First-principles data

a-SiO2 terminated by OH at an areal density of 4.1 nm⁻², loss peak (mostly the Si-H stretch of SiH3 bonded to O) in the infrared difference spectrum (after less before, reacting groups only, field normal to the surface, 20 cm-1 line width) of the step O-H* + O-SiH3* → (O)2SiH2* + H2 (earlier: SiH3(NiPr2) binds at O-H and loses NiPr2 as HNiPr2), 1.5 nm² cell by r2SCAN+rVV10 (remark: such values missed their lab check in r2SCAN+rVV10; one small patch, and a learned potential made the glass; the product may have lower forms) -> harmonic vibrational frequency 2211 1/cm
H-covered Si(001)-2×1, band of the bend of SiH bonded to B and two Si (mixed with the wag of BH2 bonded to two Si; the lower in wavenumber of 2 such; one mode per cell) at the reacting site after the step BH3(g) + H* → BH2* + H2(g) (at a surface Si atom), 2.4 nm² cell by PBEsol (remark: the product may have lower forms) -> harmonic vibrational frequency 529 1/cm
β-Si3N4 (space group P63/m), Mg on Si's site next to interstitial H, charge -1, C1 symmetry, local vibrational mode: the 2nd highest of 3 found about its light atoms, a bend or wag of H across its bond to N by RPBE at r2SCAN's lattice (remark: further local modes may be missing) -> harmonic frequency 1327 1/cm